First-principles data

Crystal & Symmetry & Case & Theory & Remark & Result \\
\hline
clean C54 TiSi₂(001) surface & - & surface Ti atom (bonded to 8 Si, and to Cl of the adsorbate; level with the adsorbate-free surface's top heavy atom) beside intact adsorbed SiMe3Cl, adsorbate coverage of 0.64 per nm² & PBEsol ΔSCF on r2SCAN+rVV10 geometries & its lab check passed, but had no case like this; the thin slab distorts; the surface is metastable, as it has a lower form; at best metastable, as a reacted form is lower & EB(Ti 2p3/2) − EB(substrate Ti 2p3/2) 0.52 eV \\
the reaction RuO(OH)* → RuO* + OH* on Ru(10-15) & - & - & RPBE//rev-vdW-DF2 & this method puts whole depositions too far uphill & ΔE_rxn (species adsorbed separately) -0.54 eV \\
reaction Cu(acac)2* → Cu(acac)* + acac* on Al-terminated θ-CuAl2(001) precovered with 2.7 C2H5 per nm² & - & 1.83 nm² cell, acac: acetylacetonate & optB88-vdW//rev-vdW-DF2 & the same calculation in rev-vdW-DF2 missed its lab check on clean surfaces' barriers; the saddle has no imaginary mode on a rigid slab; the surface itself rearranges & apparent activation energy relative to the gas-phase reactant -4.58 eV \\
beta-Ga₂O₃ & #12 & interstitial titanium (Tiᵢ) diffusion, path: the lowest for long-range travel along one line, charge +4 & HSE06 & a rival form or path lies close; not checked against measurements & migration volume (positive if pressure raises the barrier) 2.7 Å^3; dE_m/dε for in-plane biaxial strain, (001) plane (ε > 0 in tension) -228 meV/%; dE_m/dε (uniaxial stress ∥ [100], tensile ε > 0) 56 meV/% \\
bare CoSi2(111), ending in a Si-Co-Si trilayer & - & reaction SiMe3(NMe2) → C5H14NSi* + H* (by C-H scission; SiMe3(NMe2) = (dimethylamino)trimethylsilane), 1.10 nm² cell, gas at 10 Pa & transition-state theory on rev-vdW-DF2//r2SCAN+rVV10 & this method missed its lab check on sticking probabilities; assumes that the H is carried off & log10(r_net / s⁻¹) per site at 150 °C, competing reactions neglected 3.4; log10(r_net / s⁻¹) per site at 250 °C, competing reactions neglected 2.7; log10(r_net / s⁻¹) per site at 350 °C, competing reactions neglected 2.3; log10(r_net / s⁻¹) per site at 450 °C, competing reactions neglected 2.0 \\
L12 ScGa3 & Pm-3m & - & r2SCAN + Boltzmann transport & this method missed its lab check & phonon contribution to the electrical resistivity at 295 K 12.5 uOhm cm; phonon contribution to the electrical resistivity at 373 K 15.9 uOhm cm; phonon contribution to the electrical resistivity at 673 K 28.3 uOhm cm \\
HF adsorbed on hydroxylated MgO(111), with 13.1 bridging OH per nm² & - & coverage 1.09 per nm², intact & HSE06-D3//r2SCAN+rVV10 & not checked against measurements; at best metastable, as a reacted form is lower in r2SCAN+rVV10 & adsorption energy E_ads (negative = exothermic) -0.84 eV \\
clean W(110) & - & reaction Hf(NEtMe)4 → Hf(NEtMe)3* + NEtMe* (Hf(NEtMe)4 = tetrakis(ethylmethylamido)hafnium) at a full inhibitor layer of ethanol (bound by EtOH → C2H5O* + ½ H2; 6.7 per nm²), less one molecule per cell,, simulation cell cross-section 1.48 nm² & rev-vdW-DF2//r2SCAN+rVV10 & not checked against measurements; a product has no bond to the surface, and might desorb; the reference layer relaxed to a lower form & adsorbed-product state energy with respect to the isolated reactants 1.72 eV \\
rutile (TiO₂) & - & silver replacing titanium, μ_tot(q = 0) = 1 μB, μ_tot(q = -1) = 0 μB, q = 0 in a metastable atomic configuration & HSE06 + one-dimensional multiphonon theory & the spin is unsure; depends on the cell's size; the host also self-traps holes; other routes probably dominate; such values missed their lab check badly, and real capture can be far faster & hole capture cross-section σp at room temperature via direct multiphonon emission, defect charge q = -1 before capture 2e-18 cm²; hole capture cross-section σp at 150 K via direct multiphonon emission, defect charge q = -1 before capture 3.3e-18 cm²; hole capture cross-section σp at 450 K via direct multiphonon emission, defect charge q = -1 before capture 1.4e-18 cm²; Cp (300 K, direct multiphonon capture, defect charge q = -1 before capture) 1.4e-11 cm³/s; thermal activation energy of σp near 300 K, hole capture by the defect in charge state -1 -0.02 eV \\
aqueous conversion of [WO3(H2SiO4)]²⁻ (distorted trigonal bipyramidal, singlet, ligand bound by 2 O, protonated at O ×2) to [WO3(H3SiO4)(OH)]²⁻ (trigonal bipyramidal, singlet, ligand bound by 1 O, protonated at O ×3) & - & balanced by liquid water; ligand, in any protonation state: silicate & PBE0-D3(BJ)/SMD//B3LYP-D4 with no outer waters & not checked against measurements & ΔG° at 25 °C 5.8 kJ/mol \\
amorphous HfO2 on amorphous In3GaZn2O8 & - & O atom (bonded to 1 Zn at 1.94 Å and 2 Hf at 2.03 to 2.15 Å; 0.1 Å into the amorphous HfO2 from the interface) in a stack & HSE06 & one small model of the interface & net charge on O from ground-state IAO population analysis -0.95 e \\
Si dangling bond (backed by three N) near the interface of SiO2 on Si3N4 (model 2) & - & 2.4 Å into the amorphous Si3N4 from interface 2, Fermi level at the VBM of amorphous Si3N4, against H2 molecules & HSE06 & one site in one model; not checked against measurements & E_form(q = +1) with respect to the H-passivated site 0.69 eV; E_form(q = 0) with respect to the H-passivated site 1.81 eV; E_form(q = -1) with respect to the H-passivated site 4.36 eV \\
monoclinic HfO₂ & #14 & nitrogen–titanium defect pair (Nᵢ–Ti_Hf), C1 geometry, q = +1 & PBEsol at r2SCAN's lattice & - & average distance between the defect N atom and 2 neighboring O atoms 1.447 Å \\
gas-phase dissociative ionization e⁻ + SbH2(OMe) → SbH2 + OCH3⁺ (rearranged) + 2 e⁻ & - & - & PBE0-D3(BJ)//ωB97X-D3(BJ) & not checked against measurements & thermochemical threshold Eth(0 K) 9.91 eV \\
gas-phase dissociative electron attachment e⁻ + iPr-fmd → (CH3)2CHNCHNC(CH3)2 + H⁻ & - & parent molecule: the neutral radical of the N,N'-diisopropylformamidinato ligand & B2GP-PLYP-D3(BJ)//ωB97X-D3(BJ) & not checked against measurements & thermochemical threshold Eth(0 K) 0.76 eV \\
(001)-oriented monoclinic HfO₂ on amorphous SiO₂ & - & Si atom (bonded to 3 O at 1.68 to 1.70 Å and 1 Hf at 2.75 Å; 1.8 Å from the defect's centre; 0.7 Å into the amorphous SiO2 from the interface) at an O vacancy (charge -1; spin moment 1 μB; 0.5 Å into the monoclinic HfO2 from the interface) in a stack & r2SCAN ΔSCF on HSE06 geometries & atoms' shifts narrowly missed their lab check; one small model of the interface; the mean of any spin-split line; the frozen core made Si's shifts 12% too large in test molecules & Si 2p BE shift (reference: mean peak position inside the amorphous SiO₂, defect absent) -2.68 eV \\
reaction MoOCl4* + Si* → MoOCl3* + SiCl* on Si-terminated hexagonal MoSi2(10-11) & - & - & harmonic transition-state theory on r2SCAN+rVV10//rev-vdW-DF2 & the same calculation in rev-vdW-DF2 missed its lab check on barriers & log₁₀(k1/s⁻¹), forward step, per site with θ = 1 for each adsorbed reactant, T = 200 °C 2.4; log₁₀(k1/s⁻¹), forward step, per site with θ = 1 for each adsorbed reactant, T = 300 °C 4.4; log₁₀(k1/s⁻¹), forward step, per site with θ = 1 for each adsorbed reactant, T = 400 °C 5.7; log10 of the reverse rate constant in s⁻¹ at 300 °C, per site at unit coverages 0.4 \\
gaseous dicobalt hexacarbonyl tert-butylacetylene (CCTBA) & - & C atom (bonded to H, C and 2 Co), isolated gas-phase molecule & r2SCAN ΔSCF on r2SCAN+rVV10 geometries & - & C 1s XPS binding energy on the vacuum scale with single-line experimental calibration 290.19 eV; C 1s chemical shift referenced to the carbon atom bonded to 4 H in the free CH₄ molecule -0.65 eV; C 1s initial-state shift vs. C bound to 4 H in CH₄(g) 1.79 eV; final-state contribution to the C 1s core-level shift relative to C bonded to 4 H in gas-phase CH₄ -2.44 eV \\
the gas-phase reaction WOCl4 → WOCl3 + Cl & - & - & a collision-limit estimate on ωB97M(2)//PBE0-D3(BJ) & not checked against measurements & log10 k∞ (s⁻¹), upper bound, 200 °C -13.2; log10 k∞ (s⁻¹), upper bound, 300 °C -7.8; log10 k∞ (s⁻¹), upper bound, 400 °C -4.0 \\
bare (100) face of TiN & - & F atom (bonded to Mo, and to Ti of the surface; one of 4 alike) of intact adsorbed MoF6, adsorbate coverage of 0.86 per nm² & r2SCAN on r2SCAN+rVV10 geometries & - & Bader effective charge of fluorine in the ground state -0.68 e; q_Bader(F) with the core hole (hole charge included) -0.02 e; Bader electrons gained by the adsorbate upon core-hole creation (overestimates the charge transfer) 0.60; max–min spread in initial-state F 1s chemical shifts among like atoms 0.10 eV \\
surface reaction between Al(CH₃)₃Cl* and MoOCl₃* giving Al(CH₃)₂Cl* and MoO(CH₃)Cl₃* on molybdenum (321) & - & - & harmonic transition-state theory on optB88-vdW//rev-vdW-DF2 & the same calculation in rev-vdW-DF2 missed its lab check on barriers; only an estimate, as no saddle converged; further bonds break past the saddle & log₁₀(k1/s⁻¹), forward step, per site with θ = 1 for each adsorbed reactant, T = 200 °C 5.7; log₁₀(k1/s⁻¹), forward step, per site with θ = 1 for each adsorbed reactant, T = 300 °C 7.0; log₁₀(k1/s⁻¹), forward step, per site with θ = 1 for each adsorbed reactant, T = 400 °C 8.0; log10 of the reverse rate constant in s⁻¹ at 300 °C, per site at unit coverages 4.7 \\
hexagonal AlN & #186 & vacant nitrogen site at the stacking fault lying on the (11-20) prism plane, R = 1/2[1-101], q = +1 & r²SCAN & not checked against measurements & ΔE_seg (site adjacent to the fault plane, nearest position, negative = segregation favored) -0.497 eV \\
S + I system (two neutral atoms in free space) & - & lowest electronic state found, classical scattering, repulsive part of the potential, vs. center-of-mass energy & scalar-relativistic ωB97M-V & not checked against measurements & σMT(E = 100 eV) 4.61 Å²; σMT(E = 300 eV) 2.72 Å²; σMT(E = 1000 eV) 1.36 Å²; σMT(E = 3000 eV) 0.650 Å² \\
amorphous phase of In-Ga-Zn-O with 2:1:3 cation stoichiometry & - & In atom (neighbours O at 2.10, 2.12, 2.17, 2.23, 2.26 and 2.35 Å; nearest metal In at 3.21 Å; 3.12 Å from the defect) at interstitial H (charge 0; as H on metal; nearest metals Zn at 1.8 Å, Zn at 1.9 Å, Zn at 2.6 Å, Ga at 2.6 Å and Zn at 3.0 Å) & LAK on r2SCAN geometries & a learned potential made the glass; the structure isn't a minimum in HSE06; this form is never the stable one in HSE06 & s-orbital spin population in the atom's PAW sphere -0.001 electrons; l = 1 projected spin population in the atom's PAW augmentation sphere -0.001 electrons; atomic d spin population ρd within the PAW radius 0.000 electrons \\
zb-AlN:Y with Y on 41.7% of cation sites & - & σ = 0, single SQS configuration, Al₂₈Y₂₀N₄₈ & LDA & the same calculation in HSE06 missed its lab check & calculated band gap (counting any defect levels) 2.16 eV \\
transition state 3 for aqueous-phase rupture of the Si–N bond by H₂O with H₃PO₄ assistance in a Si(NH₂)₂F-N(SiH₃)₂ cluster representing silicon nitride & - & 3 further explicit waters, etchant at 1 mol/L, associative path; at this point: H transfer & ωB97M-V/SMD//B3LYP-D4 & - & Si(central)–N(leaving) Wiberg index 0.75; IAO-derived charge of the silicon center 1.80 e; IAO-derived partial atomic charge on the N being displaced -1.33 e \\
stack of MoS2, MoS2 and WS2 (bottom to top) in AbA BaB CbC stacking & - & stacking written from the bottom layer up, anion sites capitalized, lattice mismatch fully accommodated by strain & r2SCAN+rVV10 & not checked against measurements & separation of the closest atomic planes of layers 1 and 2 (numbered bottom to top) 3.120 Å; separation of the closest atomic planes of layers 2 and 3 (numbered bottom to top) 3.113 Å \\
H-passivated Si₀.₅Ge₀.₅(001)-(2×1) strained to the Si lattice constant (−2.0%) & - & reaction SiCl2(g) + H* → SiHCl2* (insertion in a surface bond) at a surface Si atom, periodic surface cell, 2.36 nm² & transition-state theory on ωB97M-V//r2SCAN+rVV10 & not checked against measurements; one random arrangement of the alloy & log rate (base 10, s⁻¹ per free site) with the gas at 1 Torr as the initial state, at 400 °C -1.3; log rate (base 10, s⁻¹ per free site) with the gas at 1 Torr as the initial state, at 600 °C -0.7; log rate (base 10, s⁻¹ per free site) with the gas at 1 Torr as the initial state, at 800 °C -0.2; log rate (base 10, s⁻¹ per free site) with the gas at 1 Torr as the initial state, at 1000 °C 0.1; log10[k(400 °C)/s⁻¹], starting from the adsorbed state 5.9; log10[k(600 °C)/s⁻¹], starting from the adsorbed state 7.3 \\
ZrSi2 & Cmcm & randomly placed Si atoms on Zr sites, 2.9 per 100 lattice sites, or 9% of the Zr sites & GGA-PBEsol & many defects may have changed form on relaxing & RMS atomic displacement from lattice sites 0.12 Å; largest principal strain against the perfect crystal at equal volume (in any cell, uncertain by up to 2 points) 0.7 % \\
hydroxylated α-Al₂O₃(0001) slab carrying 15.3 bridging OH groups per square nanometer of surface & - & surface O atom (bonded to 2 Al, and to Al of the adsorbate; level with the adsorbate-free surface's top heavy atom; one of 3 alike) beside the adsorbed product of the step O-H* + (O)2AlCl* → (O)3Al* + HCl (earlier: AlCl3 monomer binds at O-H and loses Cl as HCl, then the grafted group loses Cl as HCl to another O-H), adsorbate coverage of 0.73 per nm² & HSE06 ΔSCF on r2SCAN+rVV10 geometries & its lab check passed, but had no case like this; the product may have lower forms & binding energy Eb of the oxygen 1s level with respect to the vacuum level of the surface without adsorbates (calibrated to one measured line) 533.92 eV; EB(O 1s) − EB(substrate O 1s) -0.23 eV \\
gaseous tris(acetylacetonato)indium (In(acac)3) & - & In atom (bonded to 6 O), isolated gas-phase molecule & r2SCAN on r2SCAN+rVV10 geometries & - & Bader effective charge of indium in the ground state 2.06 e; q_Bader(In) with the core hole (hole charge included) 2.54 e \\
loss of one I atom from adsorbed SiCl₃I to the surface, forming SiCl₃* and I*, on Si-terminated Mo₃Si(110) & - & - & r2SCAN+rVV10//rev-vdW-DF2 & the same calculation in rev-vdW-DF2 missed its lab check; an adsorbed state has a lower form, perhaps behind a barrier; DFT didn't follow the whole path & barrier height from the adsorbed reactant to the transition state 0.19 eV \\